Relaxed structures from a DFT study of Sn at the coincidence interface of Rh(111) with Ti-terminated TiN(111)

They can include metastable forms and reference structures, such as a clean host or a free molecule. Learned potentials proposed many of the starting structures, and made any amorphous part.

A periodic cell (N39Rh95SnTi52), relaxed in r2SCAN with the first 42 atoms held:
187
Lattice="10.7495 0 0 -5.3747 9.3093 0 5.3747 -3.1031 22.6404" pbc="T T T"
N -0.007 6.211 18.443
N 8.236 -2.382 18.465
N 11.131 -1.672 18.489
N 14.062 -0.972 18.465
N 6.213 -0.243 18.474
N 9.096 0.505 18.489
N 11.999 1.18 18.489
N 4.157 1.887 18.52
N 7.029 2.67 18.52
N 9.928 3.368 18.465
N 2.043 4.051 18.474
N 4.915 4.766 18.52
N 7.847 5.515 18.474
Ti 10.742 0.004 19.644
Ti 12.8 -2.107 19.669
Ti 4.987 -1.451 19.657
Ti 7.885 -0.723 19.669
Ti 2.906 0.68 19.663
Ti 5.868 1.402 19.665
Ti 8.7 2.19 19.663
Ti 11.541 2.843 19.669
Ti 3.639 3.527 19.665
Ti 6.594 4.395 19.665
Ti 9.505 5.058 19.657
Ti 1.61 5.716 19.657
Ti 4.495 6.453 19.663
Rh 3.951 -0.752 21.787
Rh 6.628 -0.761 21.791
Rh 9.431 -0.79 21.755
Rh 12.085 -0.733 21.755
Rh 8.003 1.464 21.804
Rh 10.709 1.537 21.755
Rh 2.626 1.647 21.804
Rh 9.418 3.81 21.787
Rh 1.387 3.95 21.791
Rh 8.087 6.134 21.791
Rh -0.007 6.211 21.763
Rh 5.473 6.212 21.804
Rh 2.733 6.264 21.787
Rh 5.28 1.582 21.918
Rh 6.732 3.795 21.918
Rh 4.089 3.946 21.918
Rh -0.029 1.54 1.414
Rh 5.391 1.549 1.401
Rh 8.065 1.532 1.401
Rh 2.663 1.554 1.405
Rh -1.388 3.873 1.442
Rh 1.297 3.856 1.435
Rh 4.017 3.863 1.402
Rh 6.708 3.896 1.401
Rh 2.707 6.172 1.439
Rh 5.386 6.22 1.403
Rh -2.691 6.251 1.435
Rh 1.38 8.508 1.432
Rh 4.05 8.517 1.419
Rh -4.033 8.558 1.416
Rh -1.332 8.569 1.442
Rh -0.005 6.205 1.478
Rh 1.347 0.785 3.589
Rh 4.031 0.785 3.607
Rh 6.707 0.775 3.587
Rh 9.398 0.764 3.599
Rh -0.02 3.091 3.615
Rh 2.682 3.096 3.605
Rh 5.372 3.097 3.598
Rh 8.045 3.094 3.609
Rh -1.358 5.429 3.621
Rh 1.343 5.415 3.622
Rh 4.04 5.401 3.589
Rh 6.715 5.429 3.608
Rh 2.699 7.74 3.608
Rh -2.689 7.77 3.615
Rh 0.006 7.759 3.623
Rh 5.381 7.751 3.604
Rh 2.688 -0.002 5.793
Rh 5.386 0.003 5.788
Rh 8.057 0.002 5.763
Rh 10.758 0.001 5.77
Rh 1.341 2.302 5.792
Rh 4.031 2.311 5.802
Rh 6.712 2.324 5.791
Rh 9.399 2.317 5.8
Rh -0.009 4.637 5.787
Rh 2.687 4.625 5.787
Rh 5.36 4.641 5.794
Rh 8.043 4.653 5.794
Rh -1.348 6.986 5.789
Rh 1.357 6.97 5.79
Rh 4.031 6.953 5.773
Rh 6.703 6.984 5.802
Rh 0.003 6.188 7.935
Rh 4.071 -0.766 7.98
Rh 6.715 -0.784 7.964
Rh 12.15 -0.775 8.011
Rh 2.703 1.531 8.003
Rh 5.396 1.549 7.993
Rh 8.032 1.598 8.008
Rh 10.751 1.576 8.005
Rh 1.333 3.828 7.973
Rh 4.028 3.84 7.993
Rh 6.698 3.875 7.997
Rh 9.37 3.885 7.974
Rh 2.666 6.109 7.982
Rh 5.388 6.137 8.008
Rh 8.045 6.223 7.967
Sn 9.42 -0.802 8.067
Rh -1.354 5.484 10.124
Rh 0.083 7.695 10.149
Rh 1.286 5.339 10.159
Rh 4.118 0.739 10.266
Rh 6.791 0.722 10.275
Rh 1.307 0.77 10.306
Rh 2.643 3.026 10.264
Rh -0.104 3.087 10.259
Rh 5.379 3.083 10.291
Rh 8.033 3.15 10.275
Rh 4.003 5.351 10.274
Rh 6.727 5.478 10.272
Rh 2.713 7.615 10.331
Rh -2.624 7.819 10.259
Rh 9.396 0.749 10.365
Rh 5.453 7.738 10.38
Ti 4.868 -1.381 12.396
Ti 7.835 -0.658 12.421
Ti 10.738 0.004 12.432
Ti 2.848 0.739 12.384
Ti 5.75 1.464 12.4
Ti 8.688 2.127 12.412
Ti 0.864 2.875 12.398
Ti 3.748 3.608 12.399
Ti 6.6 4.266 12.404
Ti 9.51 4.938 12.396
Ti 1.707 5.803 12.412
Ti 4.55 6.477 12.414
Ti 7.401 7.138 12.408
N 0.437 4.558 13.544
N -1.672 6.658 13.539
N 9.484 -1.166 13.588
N 12.389 -0.489 13.577
N 4.52 0.262 13.587
N 7.422 0.991 13.603
N 10.356 1.69 13.58
N 2.497 2.397 13.595
N 5.364 3.112 13.616
N 8.259 3.813 13.589
N 3.308 5.27 13.592
N 6.176 5.954 13.596
N 1.2 7.442 13.55
Ti -0.015 6.219 14.749
Ti 11.144 -1.67 14.801
Ti 3.29 -0.954 14.775
Ti 6.184 -0.218 14.78
Ti 9.089 0.502 14.805
Ti 11.994 1.197 14.796
Ti 4.131 1.913 14.785
Ti 7.019 2.646 14.791
Ti 9.929 3.352 14.78
Ti 2.067 4.071 14.773
Ti 4.941 4.778 14.791
Ti 7.84 5.489 14.776
Ti 2.878 6.945 14.787
N 12.803 -2.15 16.027
N 4.95 -1.426 16.018
N 7.841 -0.697 16.032
N 10.743 0.008 16.035
N 2.892 0.714 16.036
N 5.781 1.445 16.048
N 8.68 2.168 16.038
N 11.58 2.871 16.028
N 3.712 3.583 16.047
N 6.602 4.306 16.048
N 9.503 5.021 16.017
N 1.641 5.739 16.018
N 4.528 6.452 16.04
Ti 6.6 -1.897 17.276
Ti 9.491 -1.18 17.27
Ti 12.395 -0.484 17.269
Ti 4.546 0.238 17.287
Ti 7.444 0.972 17.288
Ti 10.34 1.684 17.27
Ti 2.476 2.38 17.284
Ti 5.368 3.109 17.316
Ti 8.265 3.836 17.287
Ti 0.415 4.544 17.275
Ti 3.29 5.254 17.289
Ti 6.181 5.976 17.286
Ti 9.085 6.681 17.274

A periodic cell (N39Rh95SnTi52), relaxed in r2SCAN with the first 42 atoms held:
187
Lattice="10.7495 0 0 -5.3747 9.3093 0 5.3747 -3.1031 22.6404" pbc="T T T"
N -0.007 6.211 18.443
N 8.236 -2.382 18.465
N 11.131 -1.672 18.489
N 14.062 -0.972 18.465
N 6.213 -0.243 18.474
N 9.096 0.505 18.489
N 11.999 1.18 18.489
N 4.157 1.887 18.52
N 7.029 2.67 18.52
N 9.928 3.368 18.465
N 2.043 4.051 18.474
N 4.915 4.766 18.52
N 7.847 5.515 18.474
Ti 10.742 0.004 19.644
Ti 12.8 -2.107 19.669
Ti 4.987 -1.451 19.657
Ti 7.885 -0.723 19.669
Ti 2.906 0.68 19.663
Ti 5.868 1.402 19.665
Ti 8.7 2.19 19.663
Ti 11.541 2.843 19.669
Ti 3.639 3.527 19.665
Ti 6.594 4.395 19.665
Ti 9.505 5.058 19.657
Ti 1.61 5.716 19.657
Ti 4.495 6.453 19.663
Rh 3.951 -0.752 21.787
Rh 6.628 -0.761 21.791
Rh 9.431 -0.79 21.755
Rh 12.085 -0.733 21.755
Rh 8.003 1.464 21.804
Rh 10.709 1.537 21.755
Rh 2.626 1.647 21.804
Rh 9.418 3.81 21.787
Rh 1.387 3.95 21.791
Rh 8.087 6.134 21.791
Rh -0.007 6.211 21.763
Rh 5.473 6.212 21.804
Rh 2.733 6.264 21.787
Rh 5.28 1.582 21.918
Rh 6.732 3.795 21.918
Rh 4.089 3.946 21.918
Rh -0.03 1.544 1.415
Rh 8.063 1.535 1.403
Rh 2.662 1.562 1.407
Rh 5.389 1.555 1.4
Rh -1.388 3.879 1.442
Rh 1.298 3.864 1.432
Rh 4.015 3.87 1.399
Rh 6.702 3.9 1.401
Rh 2.707 6.181 1.443
Rh 5.382 6.229 1.406
Rh -2.692 6.26 1.433
Rh 1.379 8.516 1.436
Rh 4.047 8.524 1.42
Rh -4.035 8.567 1.416
Rh -1.331 8.577 1.439
Rh -0.003 6.214 1.477
Rh 1.334 0.791 3.6
Rh 4.031 0.8 3.602
Rh 6.716 0.782 3.607
Rh 9.396 0.777 3.61
Rh -0.035 3.11 3.595
Rh 2.681 3.111 3.6
Rh 5.38 3.118 3.58
Rh 8.04 3.108 3.605
Rh -1.361 5.442 3.618
Rh 1.342 5.428 3.623
Rh 4.036 5.428 3.61
Rh 6.712 5.443 3.605
Rh -2.691 7.771 3.596
Rh 0.004 7.775 3.623
Rh 2.696 7.754 3.616
Rh 5.377 7.767 3.61
Rh 2.684 -0.001 5.768
Rh 5.384 0.019 5.796
Rh 8.072 0.016 5.801
Rh 10.745 0.012 5.807
Rh 1.318 2.333 5.764
Rh 4.042 2.337 5.771
Rh 6.716 2.348 5.792
Rh 9.394 2.344 5.793
Rh 2.68 4.643 5.795
Rh -0.02 4.655 5.779
Rh 5.367 4.661 5.792
Rh 8.041 4.675 5.797
Rh -1.357 7.001 5.78
Rh 1.348 6.988 5.79
Rh 4.03 6.987 5.804
Rh 6.706 6.998 5.792
Rh -0.003 6.214 7.936
Rh 4.093 -0.787 7.97
Rh 6.758 -0.761 7.974
Rh 9.408 -0.785 8.011
Rh 12.068 -0.789 8.007
Rh 5.441 1.566 7.999
Rh 8.053 1.582 8.009
Rh 10.678 1.566 8.011
Rh 1.298 3.891 7.964
Rh 4.045 3.897 7.985
Rh 6.691 3.901 7.992
Rh 9.362 3.911 7.978
Rh 2.685 6.17 7.98
Rh 5.359 6.198 8.011
Rh 8.036 6.25 7.969
Sn 2.693 1.54 8.066
Rh 1.28 5.394 10.143
Rh -1.363 5.538 10.141
Rh 0.089 7.748 10.149
Rh 2.739 7.684 10.247
Rh 4.153 0.767 10.342
Rh 6.799 0.773 10.283
Rh 9.401 0.75 10.308
Rh -0.1 3.121 10.262
Rh 2.626 3.089 10.339
Rh 5.37 3.117 10.303
Rh 8.031 3.195 10.263
Rh 3.98 5.379 10.277
Rh 6.699 5.517 10.269
Rh 5.397 7.788 10.312
Rh -2.641 7.875 10.261
Rh 1.281 0.803 10.362
Ti 4.866 -1.391 12.4
Ti 7.825 -0.673 12.399
Ti 10.74 0.001 12.428
Ti 2.845 0.734 12.409
Ti 5.752 1.456 12.421
Ti 8.679 2.114 12.389
Ti 0.856 2.857 12.418
Ti 3.757 3.602 12.423
Ti 6.604 4.26 12.402
Ti 9.514 4.922 12.391
Ti 1.719 5.788 12.398
Ti 4.568 6.473 12.394
Ti 7.41 7.129 12.394
N 0.443 4.551 13.543
N -1.671 6.648 13.54
N 1.203 7.428 13.542
N 9.483 -1.174 13.574
N 12.387 -0.5 13.58
N 4.523 0.25 13.598
N 7.423 0.977 13.601
N 10.347 1.678 13.578
N 2.497 2.392 13.609
N 5.369 3.106 13.625
N 8.261 3.802 13.585
N 3.316 5.267 13.591
N 6.182 5.949 13.595
Ti -0.011 6.208 14.744
Ti 11.143 -1.675 14.796
Ti 3.289 -0.962 14.781
Ti 6.188 -0.23 14.78
Ti 9.086 0.495 14.794
Ti 11.992 1.188 14.803
Ti 4.133 1.906 14.798
Ti 7.024 2.639 14.79
Ti 9.925 3.343 14.779
Ti 2.068 4.065 14.78
Ti 4.947 4.775 14.793
Ti 7.844 5.484 14.773
Ti 2.882 6.939 14.779
N 12.802 -2.155 16.027
N 4.951 -1.432 16.017
N 7.844 -0.703 16.028
N 10.741 0.002 16.034
N 2.891 0.709 16.04
N 5.785 1.438 16.05
N 8.681 2.161 16.038
N 11.579 2.868 16.029
N 6.605 4.302 16.048
N 9.504 5.016 16.015
N 1.643 5.737 16.017
N 4.528 6.449 16.037
N 3.715 3.582 16.051
Ti 6.601 -1.9 17.274
Ti 9.491 -1.181 17.269
Ti 12.395 -0.487 17.27
Ti 4.547 0.235 17.29
Ti 7.445 0.969 17.287
Ti 10.34 1.682 17.27
Ti 2.477 2.378 17.287
Ti 5.368 3.107 17.318
Ti 8.265 3.834 17.287
Ti 0.415 4.542 17.274
Ti 3.291 5.253 17.289
Ti 6.181 5.975 17.285
Ti 9.086 6.678 17.273

A periodic cell (N39Rh95SnTi52), relaxed in r2SCAN with the first 42 atoms held:
187
Lattice="10.7495 0 0 -5.3747 9.3093 0 5.3747 -3.1031 22.6404" pbc="T T T"
N -0.007 6.211 18.443
N 8.236 -2.382 18.465
N 11.131 -1.672 18.489
N 14.062 -0.972 18.465
N 6.213 -0.243 18.474
N 9.096 0.505 18.489
N 11.999 1.18 18.489
N 4.157 1.887 18.52
N 7.029 2.67 18.52
N 9.928 3.368 18.465
N 2.043 4.051 18.474
N 4.915 4.766 18.52
N 7.847 5.515 18.474
Ti 10.742 0.004 19.644
Ti 12.8 -2.107 19.669
Ti 4.987 -1.451 19.657
Ti 7.885 -0.723 19.669
Ti 2.906 0.68 19.663
Ti 5.868 1.402 19.665
Ti 8.7 2.19 19.663
Ti 11.541 2.843 19.669
Ti 3.639 3.527 19.665
Ti 6.594 4.395 19.665
Ti 9.505 5.058 19.657
Ti 1.61 5.716 19.657
Ti 4.495 6.453 19.663
Rh 3.951 -0.752 21.787
Rh 6.628 -0.761 21.791
Rh 9.431 -0.79 21.755
Rh 12.085 -0.733 21.755
Rh 8.003 1.464 21.804
Rh 10.709 1.537 21.755
Rh 2.626 1.647 21.804
Rh 9.418 3.81 21.787
Rh 1.387 3.95 21.791
Rh 8.087 6.134 21.791
Rh -0.007 6.211 21.763
Rh 5.473 6.212 21.804
Rh 2.733 6.264 21.787
Rh 5.28 1.582 21.918
Rh 6.732 3.795 21.918
Rh 4.089 3.946 21.918
Rh -0.029 1.542 1.417
Rh 8.063 1.536 1.402
Rh 2.66 1.56 1.403
Rh 5.388 1.556 1.403
Rh -1.394 3.876 1.437
Rh 1.3 3.86 1.435
Rh 4.016 3.869 1.399
Rh 6.702 3.903 1.399
Rh 2.709 6.18 1.441
Rh 5.383 6.227 1.407
Rh -2.695 6.258 1.433
Rh 1.381 8.515 1.433
Rh 4.048 8.523 1.42
Rh -4.036 8.565 1.42
Rh -1.336 8.577 1.438
Rh -0.005 6.215 1.475
Rh 1.334 0.788 3.609
Rh 4.029 0.795 3.6
Rh 6.717 0.78 3.6
Rh 9.396 0.774 3.61
Rh -0.024 3.102 3.611
Rh 2.667 3.113 3.585
Rh 5.369 3.109 3.595
Rh 8.052 3.111 3.588
Rh -1.362 5.439 3.617
Rh 1.338 5.425 3.616
Rh 4.036 5.426 3.61
Rh 6.71 5.44 3.607
Rh -2.692 7.782 3.615
Rh 0.002 7.757 3.602
Rh 2.697 7.753 3.616
Rh 5.377 7.764 3.611
Rh 2.685 0.009 5.8
Rh 5.382 -0.003 5.761
Rh 8.069 0.011 5.8
Rh 10.745 0.008 5.81
Rh 1.331 2.325 5.791
Rh 4.011 2.337 5.763
Rh 6.727 2.344 5.771
Rh 9.396 2.339 5.796
Rh 2.673 4.643 5.784
Rh -0.016 4.653 5.789
Rh 5.358 4.657 5.8
Rh 8.045 4.669 5.786
Rh -1.35 6.995 5.78
Rh 1.343 6.981 5.779
Rh 4.024 6.984 5.805
Rh 6.702 6.997 5.8
Rh -0.004 6.214 7.932
Rh 4.039 -0.788 7.97
Rh 6.78 -0.808 7.97
Rh 9.415 -0.784 8.014
Rh 12.099 -0.757 8.013
Rh 2.656 1.553 8.001
Sn 5.399 1.564 8.046
Rh 8.103 1.568 8.007
Rh 10.734 1.559 8.014
Rh 1.322 3.849 7.967
Rh 4 3.902 7.985
Rh 6.711 3.944 7.988
Rh 9.358 3.907 7.974
Rh 2.681 6.17 7.981
Rh 5.356 6.199 8.012
Rh 8.034 6.244 7.974
Rh 1.279 5.378 10.139
Rh -1.365 5.524 10.138
Rh 0.079 7.742 10.142
Rh 6.817 0.74 10.34
Rh 9.416 0.741 10.308
Rh 1.317 0.803 10.317
Rh 4.1 0.767 10.33
Rh -0.106 3.109 10.25
Rh 2.638 3.061 10.269
Rh 8.026 3.184 10.27
Rh 3.979 5.379 10.274
Rh 6.697 5.506 10.284
Rh 2.741 7.675 10.262
Rh 5.407 7.784 10.301
Rh -2.648 7.853 10.26
Rh 5.37 3.133 10.357
Ti 4.867 -1.389 12.399
Ti 7.831 -0.672 12.409
Ti 10.74 0.003 12.42
Ti 2.844 0.728 12.412
Ti 5.743 1.464 12.422
Ti 8.681 2.115 12.396
Ti 0.862 2.865 12.395
Ti 3.747 3.604 12.419
Ti 6.607 4.264 12.42
Ti 9.511 4.926 12.392
Ti 1.72 5.791 12.396
Ti 4.568 6.475 12.396
Ti 7.41 7.129 12.401
N 0.443 4.553 13.539
N -1.67 6.649 13.541
N 1.203 7.432 13.542
N 9.487 -1.171 13.576
N 12.386 -0.498 13.577
N 4.522 0.25 13.599
N 7.422 0.98 13.606
N 10.352 1.681 13.572
N 2.497 2.392 13.598
N 5.365 3.111 13.63
N 8.263 3.803 13.589
N 3.315 5.27 13.59
N 6.181 5.952 13.602
Ti -0.01 6.211 14.744
Ti 11.143 -1.673 14.796
Ti 3.288 -0.962 14.782
Ti 6.187 -0.227 14.78
Ti 9.09 0.496 14.798
Ti 11.989 1.193 14.797
Ti 4.131 1.907 14.796
Ti 7.023 2.64 14.795
Ti 9.927 3.344 14.774
Ti 2.067 4.066 14.776
Ti 4.944 4.777 14.795
Ti 7.847 5.485 14.777
Ti 2.883 6.939 14.778
N 12.802 -2.154 16.029
N 4.951 -1.432 16.017
N 7.843 -0.701 16.028
N 10.742 0.005 16.034
N 2.89 0.71 16.039
N 8.683 2.163 16.038
N 11.579 2.869 16.027
N 3.713 3.583 16.05
N 6.604 4.303 16.05
N 9.506 5.017 16.016
N 1.644 5.737 16.016
N 4.528 6.452 16.039
N 5.783 1.44 16.051
Ti 6.602 -1.899 17.275
Ti 9.491 -1.181 17.269
Ti 12.394 -0.486 17.269
Ti 4.547 0.236 17.29
Ti 7.445 0.97 17.288
Ti 10.341 1.683 17.269
Ti 2.476 2.378 17.287
Ti 5.368 3.108 17.32
Ti 8.265 3.834 17.288
Ti 0.415 4.543 17.273
Ti 3.29 5.254 17.289
Ti 6.182 5.976 17.286
Ti 9.086 6.679 17.275

A periodic cell (N39Rh95SnTi52), relaxed in r2SCAN with the first 42 atoms held:
187
Lattice="10.7495 0 0 -5.3747 9.3093 0 5.3747 -3.1031 22.6404" pbc="T T T"
N -0.007 6.211 18.443
N 8.236 -2.382 18.465
N 11.131 -1.672 18.489
N 14.062 -0.972 18.465
N 6.213 -0.243 18.474
N 9.096 0.505 18.489
N 11.999 1.18 18.489
N 4.157 1.887 18.52
N 7.029 2.67 18.52
N 9.928 3.368 18.465
N 2.043 4.051 18.474
N 4.915 4.766 18.52
N 7.847 5.515 18.474
Ti 10.742 0.004 19.644
Ti 12.8 -2.107 19.669
Ti 4.987 -1.451 19.657
Ti 7.885 -0.723 19.669
Ti 2.906 0.68 19.663
Ti 5.868 1.402 19.665
Ti 8.7 2.19 19.663
Ti 11.541 2.843 19.669
Ti 3.639 3.527 19.665
Ti 6.594 4.395 19.665
Ti 9.505 5.058 19.657
Ti 1.61 5.716 19.657
Ti 4.495 6.453 19.663
Rh 3.951 -0.752 21.787
Rh 6.628 -0.761 21.791
Rh 9.431 -0.79 21.755
Rh 12.085 -0.733 21.755
Rh 8.003 1.464 21.804
Rh 10.709 1.537 21.755
Rh 2.626 1.647 21.804
Rh 9.418 3.81 21.787
Rh 1.387 3.95 21.791
Rh 8.087 6.134 21.791
Rh -0.007 6.211 21.763
Rh 5.473 6.212 21.804
Rh 2.733 6.264 21.787
Rh 5.28 1.582 21.918
Rh 6.732 3.795 21.918
Rh 4.089 3.946 21.918
Rh -0.014 1.544 1.419
Rh 8.074 1.534 1.403
Rh 2.676 1.563 1.403
Rh 5.4 1.558 1.399
Rh -1.378 3.88 1.441
Rh 1.312 3.863 1.435
Rh 4.027 3.869 1.403
Rh 6.714 3.901 1.402
Rh 2.719 6.179 1.442
Rh 5.394 6.226 1.406
Rh -2.683 6.256 1.431
Rh 1.392 8.514 1.433
Rh 4.061 8.521 1.418
Rh -4.022 8.565 1.415
Rh -1.319 8.578 1.441
Rh 0.008 6.212 1.476
Rh 1.344 0.796 3.588
Rh 4.052 0.797 3.603
Rh 6.748 0.788 3.586
Rh 9.416 0.774 3.607
Rh -0.004 3.102 3.612
Rh 2.701 3.107 3.608
Rh 5.388 3.109 3.603
Rh 8.06 3.105 3.608
Rh -1.343 5.426 3.602
Rh 1.362 5.428 3.622
Rh 4.056 5.427 3.609
Rh 6.73 5.441 3.607
Rh -2.67 7.781 3.604
Rh 0.025 7.773 3.616
Rh 2.717 7.753 3.616
Rh 5.398 7.764 3.609
Rh 2.691 0.015 5.762
Rh 5.423 0.02 5.772
Rh 8.097 0.016 5.794
Rh 10.769 0.011 5.798
Rh 1.354 2.319 5.788
Rh 4.054 2.323 5.802
Rh 6.745 2.338 5.795
Rh 9.422 2.336 5.803
Rh 2.705 4.643 5.795
Rh 0.008 4.653 5.778
Rh 5.389 4.66 5.802
Rh 8.071 4.669 5.787
Rh -1.324 6.979 5.754
Rh 1.378 6.99 5.79
Rh 4.057 6.988 5.803
Rh 6.732 6.998 5.8
Rh 0.066 6.178 7.936
Sn 4.097 -0.757 8.021
Rh 6.84 -0.762 7.979
Rh 9.451 -0.78 8.014
Rh 12.088 -0.755 8.007
Rh 2.707 1.587 8.001
Rh 5.444 1.609 7.996
Rh 8.084 1.58 8.003
Rh 10.759 1.56 8.008
Rh 1.353 3.847 7.965
Rh 4.058 3.857 7.994
Rh 6.729 3.901 7.998
Rh 9.396 3.913 7.972
Rh 2.728 6.173 7.975
Rh 5.395 6.197 8.011
Rh 8.05 6.206 7.97
Rh 1.356 5.371 10.128
Rh -1.3 5.541 10.146
Rh -0.058 3.119 10.242
Rh 0.192 7.724 10.236
Rh 1.359 0.802 10.309
Rh 4.157 0.798 10.345
Rh 6.833 0.788 10.275
Rh 9.45 0.752 10.297
Rh 2.674 3.067 10.266
Rh 5.415 3.117 10.306
Rh 8.074 3.202 10.26
Rh 4.044 5.379 10.256
Rh 6.756 5.519 10.284
Rh 2.81 7.674 10.259
Rh 5.457 7.784 10.321
Rh -2.596 7.85 10.317
Ti 4.84 -1.387 12.419
Ti 7.807 -0.674 12.396
Ti 10.728 0 12.418
Ti 2.839 0.725 12.415
Ti 5.746 1.456 12.419
Ti 8.67 2.111 12.384
Ti 0.858 2.862 12.396
Ti 3.747 3.606 12.402
Ti 6.597 4.263 12.406
Ti 9.489 4.925 12.392
Ti 1.689 5.799 12.396
Ti 4.551 6.475 12.4
Ti 7.389 7.135 12.421
N 0.427 4.552 13.533
N 9.471 -1.17 13.572
N 12.374 -0.493 13.584
N 4.513 0.256 13.607
N 7.414 0.977 13.6
N 10.344 1.682 13.568
N 2.493 2.395 13.596
N 5.358 3.106 13.62
N 8.25 3.799 13.588
N 3.299 5.27 13.578
N 6.168 5.949 13.601
N -1.688 6.644 13.554
N 1.189 7.432 13.555
Ti -0.023 6.208 14.749
Ti 11.133 -1.671 14.799
Ti 3.28 -0.962 14.79
Ti 6.18 -0.228 14.783
Ti 9.08 0.496 14.79
Ti 11.983 1.193 14.798
Ti 4.125 1.911 14.796
Ti 7.016 2.637 14.79
Ti 9.919 3.343 14.77
Ti 2.06 4.068 14.769
Ti 4.935 4.776 14.789
Ti 7.831 5.48 14.783
Ti 2.875 6.94 14.781
N 12.795 -2.155 16.031
N 4.946 -1.432 16.022
N 7.839 -0.702 16.028
N 10.735 0.005 16.032
N 2.885 0.713 16.041
N 8.677 2.162 16.036
N 11.574 2.87 16.025
N 3.707 3.584 16.048
N 6.596 4.3 16.049
N 9.498 5.015 16.017
N 1.638 5.737 16.015
N 4.522 6.449 16.037
N 5.779 1.44 16.05
Ti 6.598 -1.899 17.275
Ti 9.488 -1.181 17.268
Ti 12.392 -0.486 17.27
Ti 4.545 0.236 17.29
Ti 7.443 0.97 17.287
Ti 10.337 1.682 17.268
Ti 2.474 2.379 17.286
Ti 5.367 3.109 17.317
Ti 8.263 3.834 17.287
Ti 0.413 4.541 17.273
Ti 3.287 5.253 17.288
Ti 6.177 5.975 17.285
Ti 9.084 6.679 17.276
